crystal, space group, case, method, remark, result
CuHg2TlSe4, Cm, -, PET-OMAD-S (machine-learned potential), -, modulus of rigidity (Hill average) 15.61 GPa; Young's modulus (Voigt–Reuss–Hill average) 42.47 GPa; Poisson's ratio ν_H in the Hill approximation 0.360; polycrystalline longitudinal elastic wave velocity v_l 3.062 km/s; transverse sound velocity v_t of the polycrystalline aggregate 1.431 km/s; Debye temperature derived from elastic moduli 160.2 K
CoNb6, I4/mmm, -, SevenNet-l3i5 (machine-learned potential), -, modulus of rigidity (Hill average) 23.23 GPa; Young's modulus (Voigt–Reuss–Hill average) 66.75 GPa; elastic constant C11 231.5 GPa; elastic constant C12 145.2 GPa; elastic constant C13 146.4 GPa; elastic constant C33 236.4 GPa
IrCo6Pt5, Cmmm, -, SevenNet-l3i5 (machine-learned potential), -, modulus of rigidity (Hill average) 84.19 GPa; Young's modulus (Voigt–Reuss–Hill average) 223.1 GPa; Poisson's ratio ν_H in the Hill approximation 0.325; polycrystalline longitudinal elastic wave velocity v_l 4.547 km/s; transverse sound velocity v_t of the polycrystalline aggregate 2.316 km/s; Debye temperature derived from elastic moduli 325.2 K
Pt3Ni4Sn, C2/m, -, PET-OMat-S (machine-learned potential), -, modulus of rigidity (Hill average) 61.88 GPa; Young's modulus (Voigt–Reuss–Hill average) 167.6 GPa; Poisson's ratio ν_H in the Hill approximation 0.354; polycrystalline longitudinal elastic wave velocity v_l 4.394 km/s; transverse sound velocity v_t of the polycrystalline aggregate 2.090 km/s; Debye temperature derived from elastic moduli 292.1 K
Pd8Ge2Bi, C2/m, -, SevenNet-0 (machine-learned potential), -, modulus of rigidity (Hill average) 19.26 GPa; Young's modulus (Voigt–Reuss–Hill average) 54.28 GPa; Poisson's ratio ν_H in the Hill approximation 0.409; polycrystalline longitudinal elastic wave velocity v_l 3.385 km/s; transverse sound velocity v_t of the polycrystalline aggregate 1.325 km/s; Debye temperature derived from elastic moduli 175.3 K
CrRuPd6, P4/mmm, -, PET-OMat-S (machine-learned potential), -, modulus of rigidity (Hill average) 65.49 GPa; Young's modulus (Voigt–Reuss–Hill average) 168.0 GPa; elastic constant C11 226.8 GPa; elastic constant C12 54.83 GPa; elastic constant C13 97.68 GPa; elastic constant C33 209.0 GPa
SrIn2SnO6, R-3, -, r²SCAN, -, modulus of rigidity (Hill average) 50.69 GPa; Young's modulus (Voigt–Reuss–Hill average) 129.5 GPa; elastic constant C11 239.5 GPa; elastic constant C12 89.80 GPa; elastic constant C13 40.71 GPa
Ba6CdBiSb, P-6, -, SevenNet-0 (machine-learned potential), -, modulus of rigidity (Hill average) 7.44 GPa; Young's modulus (Voigt–Reuss–Hill average) 19.85 GPa; elastic constant C11 30.31 GPa; elastic constant C12 17.86 GPa; elastic constant C13 15.69 GPa; elastic constant C33 23.05 GPa
TiAg, Pm-3m, -, PET-OMat-S (machine-learned potential), -, modulus of rigidity (Hill average) 24.30 GPa; Young's modulus (Voigt–Reuss–Hill average) 67.65 GPa; elastic constant C11 109.8 GPa; elastic constant C12 102.0 GPa; elastic constant C44 63.46 GPa; Poisson's ratio ν_H in the Hill approximation 0.392
Zn4Hg2S5Se, P3m1, -, PET-OMat-S (machine-learned potential), -, modulus of rigidity (Hill average) 22.44 GPa; Young's modulus (Voigt–Reuss–Hill average) 59.66 GPa; elastic constant C11 86.00 GPa; elastic constant C12 42.81 GPa; elastic constant C13 37.81 GPa; elastic constant C33 119.6 GPa
SrMg2As2O8, P-3, -, MACE-MPA-0 (machine-learned potential), -, modulus of rigidity (Hill average) 23.76 GPa; Young's modulus (Voigt–Reuss–Hill average) 63.57 GPa; elastic constant C11 106.2 GPa; elastic constant C12 52.50 GPa; elastic constant C13 42.27 GPa; elastic constant C33 102.9 GPa
AuAlSe2, R-3m, -, PET-OMAD-S (machine-learned potential), -, modulus of rigidity (Hill average) 29.87 GPa; Young's modulus (Voigt–Reuss–Hill average) 77.65 GPa; Poisson's ratio ν_H in the Hill approximation 0.300
Ti3Rh4Ni, P4/mmm, -, PET-OMat-S (machine-learned potential), -, modulus of rigidity (Hill average) 56.81 GPa; Young's modulus (Voigt–Reuss–Hill average) 154.8 GPa; elastic constant C11 248.7 GPa; elastic constant C12 136.4 GPa; elastic constant C13 172.6 GPa; elastic constant C33 232.8 GPa
Ca2OF2, P-3m1, -, LDA, -, modulus of rigidity (Hill average) 48.97 GPa; Young's modulus (Voigt–Reuss–Hill average) 127.4 GPa; elastic constant C11 176.2 GPa; elastic constant C12 90.92 GPa; elastic constant C13 75.63 GPa
SrZnBiSb, I4/mmm, -, PBEsol, -, modulus of rigidity (Hill average) 21.89 GPa; Young's modulus (Voigt–Reuss–Hill average) 55.53 GPa; elastic constant C11 77.18 GPa; elastic constant C12 44.18 GPa; elastic constant C13 24.52 GPa; elastic constant C33 44.07 GPa
Ti3Si5C8, P3m1, -, MACE-MPA-0 (machine-learned potential), -, modulus of rigidity (Hill average) 84.44 GPa; Young's modulus (Voigt–Reuss–Hill average) 218.7 GPa; elastic constant C11 325.6 GPa; elastic constant C12 144.2 GPa; elastic constant C13 103.8 GPa; elastic constant C33 263.4 GPa
SrPb2Te3, Immm, lattice fixed to that of SrSn2Te3, PBEsol, -, modulus of rigidity (Hill average) 24.23 GPa; Young's modulus (Voigt–Reuss–Hill average) 62.54 GPa; Poisson's ratio ν_H in the Hill approximation 0.290; polycrystalline longitudinal elastic wave velocity v_l 3.330 km/s; transverse sound velocity v_t of the polycrystalline aggregate 1.810 km/s
Ta6FeBi2, P-62m, -, MACE-MPA-0 (machine-learned potential), -, modulus of rigidity (Hill average) 54.94 GPa; Young's modulus (Voigt–Reuss–Hill average) 149.3 GPa; elastic constant C11 227.7 GPa; elastic constant C12 149.5 GPa; elastic constant C13 147.8 GPa; elastic constant C33 242.4 GPa
CsKReBr6, F-43m, -, PET-OMat-S (machine-learned potential), not the ground state, modulus of rigidity (Hill average) 3.44 GPa; Young's modulus (Voigt–Reuss–Hill average) 9.07 GPa; elastic constant C11 12.73 GPa; elastic constant C12 6.22 GPa; elastic constant C44 3.57 GPa; Poisson's ratio ν_H in the Hill approximation 0.320
In4AlP2Sb3, C2, -, PET-OMAD-S (machine-learned potential), -, modulus of rigidity (Hill average) 23.77 GPa; Young's modulus (Voigt–Reuss–Hill average) 61.82 GPa; Poisson's ratio ν_H in the Hill approximation 0.300; empirically estimated Vickers hardness 3.590 GPa; polycrystalline longitudinal elastic wave velocity v_l 4.007 km/s; transverse sound velocity v_t of the polycrystalline aggregate 2.141 km/s
Hf4AuZnC2, P-6m2, -, MACE-MPA-0 (machine-learned potential), -, modulus of rigidity (Hill average) 61.68 GPa; Young's modulus (Voigt–Reuss–Hill average) 156.9 GPa; elastic constant C11 225.4 GPa; elastic constant C12 81.25 GPa; elastic constant C13 68.14 GPa; elastic constant C33 161.8 GPa
Ni5Pt3, I-4m2, -, EAM (force field), -, modulus of rigidity (Hill average) 59.67 GPa; Young's modulus (Voigt–Reuss–Hill average) 163.2 GPa; elastic constant C11 251.0 GPa; elastic constant C12 185.6 GPa; elastic constant C13 182.8 GPa; elastic constant C33 248.7 GPa
RbKPb2P2, P3m1, -, PET-MAD-S 1.6 (machine-learned potential), -, modulus of rigidity (Hill average) 16.67 GPa; Young's modulus (Voigt–Reuss–Hill average) 41.37 GPa; elastic constant C11 48.41 GPa; elastic constant C12 16.52 GPa; elastic constant C13 16.59 GPa; elastic constant C33 43.40 GPa
Ti3VCo4, P4/mmm, -, MACE-MPA-0 (machine-learned potential), -, modulus of rigidity (Hill average) 31.19 GPa; Young's modulus (Voigt–Reuss–Hill average) 87.96 GPa; elastic constant C11 181.8 GPa; elastic constant C12 166.4 GPa; elastic constant C13 149.9 GPa; elastic constant C33 178.1 GPa
V3NiN, Pm-3m, lattice fixed to that of V3PtN, MACE-MPA-0 (machine-learned potential), -, modulus of rigidity (Hill average) 81.96 GPa; Young's modulus (Voigt–Reuss–Hill average) 214.8 GPa; elastic constant C11 334.7 GPa; elastic constant C12 115.7 GPa; elastic constant C44 67.43 GPa; Poisson's ratio ν_H in the Hill approximation 0.310
Sr4Al5Zn, Amm2, -, SevenNet-0 (machine-learned potential), doubtful: it relaxed to a cell whose proportions differ from the given one's by over 8%, modulus of rigidity (Hill average) 11.32 GPa; Young's modulus (Voigt–Reuss–Hill average) 30.38 GPa; Poisson's ratio ν_H in the Hill approximation 0.343; polycrystalline longitudinal elastic wave velocity v_l 3.964 km/s; transverse sound velocity v_t of the polycrystalline aggregate 1.940 km/s; Debye temperature derived from elastic moduli 207.8 K
Fe2Co4AlZn, P4/nmm, -, SevenNet-l3i5 (machine-learned potential), -, modulus of rigidity (Hill average) 49.91 GPa; Young's modulus (Voigt–Reuss–Hill average) 136.6 GPa; elastic constant C11 284.7 GPa; elastic constant C12 74.43 GPa; elastic constant C13 162.0 GPa; elastic constant C33 191.7 GPa
CuAl3P2S2, P-4m2, lattice fixed to that of CuAl3P2Se2, r²SCAN, -, modulus of rigidity (Hill average) 41.93 GPa; Young's modulus (Voigt–Reuss–Hill average) 102.3 GPa; elastic constant C11 131.8 GPa; elastic constant C12 15.77 GPa; elastic constant C13 39.43 GPa
Hg3Zn5S6Se2, P3m1, -, MACE-MPA-0 (machine-learned potential), -, modulus of rigidity (Hill average) 20.51 GPa; Young's modulus (Voigt–Reuss–Hill average) 54.68 GPa; elastic constant C11 77.67 GPa; elastic constant C12 39.11 GPa; elastic constant C13 37.77 GPa; elastic constant C33 111.2 GPa
YScMg6, P4/mmm, -, PET-MAD-S 1.6 (machine-learned potential), -, modulus of rigidity (Hill average) 17.82 GPa; Young's modulus (Voigt–Reuss–Hill average) 46.71 GPa; elastic constant C11 52.76 GPa; elastic constant C12 31.76 GPa; elastic constant C13 38.84 GPa; elastic constant C33 44.91 GPa
TaNi6Si, P4/mmm, -, PET-OMat-S (machine-learned potential), -, modulus of rigidity (Hill average) 91.80 GPa; Young's modulus (Voigt–Reuss–Hill average) 241.7 GPa; elastic constant C11 312.8 GPa; elastic constant C12 170.0 GPa; elastic constant C13 178.6 GPa; elastic constant C33 294.1 GPa
RbLiPb2S3, Cm, -, PET-MAD-S 1.6 (machine-learned potential), doubtful: it relaxed to a cell whose proportions differ from the given one's by over 8%, modulus of rigidity (Hill average) 9.49 GPa; Young's modulus (Voigt–Reuss–Hill average) 23.15 GPa; Poisson's ratio ν_H in the Hill approximation 0.219; polycrystalline longitudinal elastic wave velocity v_l 2.366 km/s; transverse sound velocity v_t of the polycrystalline aggregate 1.419 km/s; Debye temperature derived from elastic moduli 149.8 K